| formula | symmetry | system | theory | remark | result |
|---|---|---|---|---|---|
| Be2 Hg1 Te4 Zn1(11-20) surface | P3m1, No. 156 | 8.3 Å film | r²SCAN | - | ionization potential 5.46 eV |
| Ga3 In3 N8 Sc2 | Cm, No. 8 | neutral missing Sc atom (v_Sc) (site 2 of 2), 32-atom cell | HSE06 | doubtful: the cell, or its vacuum, may be too small for this result | computed widest gap near the Fermi level 1.547 eV; computed gap between filled and empty levels 1.547 eV; net spin moment of the cell 1 μB; largest spin moment on one atom 0.707 μB |
| Ti6C5F | C2/m | N substituting for C (site 2 of 3), 1 in 20 | PBEsol | - | substitution energy -2.05 eV |
| Sr4Ga2SiGeN2 | Pm | - | SOGGA11 | - | computed band gap 0.16 eV |
| ordered Si0.5Ge0.25Sn0.25(1 0 0) surface | P2/m, No. 10 | 13.3 Å film, hydrogen-capped | HISS+SOC | - | computed smallest direct gap 0.879 eV |
| Cl1 Mn1 O3 Sr2(1 0 0) surface | P4/nmm, No. 129 | 5.8 Å film | LDA | - | net moment 0.57 μB per atom |
| Al9 Ir3 Mo4 Pt3 W5 | P1, No. 1 | - | PET-OMAD-S (machine-learned potential) | - | energy of formation -0.21 eV per atom |
| ThOI2 | R3m | - | LDA | - | mean electron mass 0.63 electron masses |
| Ca1 Cu1 O8 W2 | P-1, No. 2 | - | r²SCAN | - | lattice constant a 4.852 Å; lattice constant b 5.949 Å; lattice constant c 6.128 Å |
| C1 Mg1 N2 | P6_3/mmc, No. 194 | - | r2SCAN+rVV10 | - | volume 10.7 Å³ per atom |
| Mo1 S3 Se1 V1 | P3m1, No. 156 | neutral missing Mo atom (Va_Mo) (next to 6 S), 36-atom cell, from the pure elements | r2SCAN+rVV10 | doubtful: it includes the strain energy of another functional's geometry | defect formation energy 6.49 eV |
| Co2 Cu1 F8 Sr1 | Cmmm, No. 65 | - | r2SCAN+rVV10 | - | largest spin moment on one atom 2.729 μB |
| Hf6 N2 O1 | P-31m, No. 162 | P dopant on a N site (P_N), 1 in 6 | PET-OMat-S (machine-learned potential) | - | substitution energy 2.38 eV |
| La8AuZn2 | C2/m | (010) surface, 7.8 Å film | PBEsol | - | density of states within about 0.2 eV of the Fermi level 1.435 states/eV per atom |
| SrRuCoAs2 | I-4m2 | neutral Sr vacancy, 25-atom cell | r²SCAN | - | density of states within about 0.4 eV of the Fermi level 0.366 states/eV per atom |
| SnPt3Se8 | C2/m | - | r2SCAN+D3(BJ) | - | lattice constant a 23.15 Å; lattice constant b 3.746 Å; lattice constant c 6.482 Å |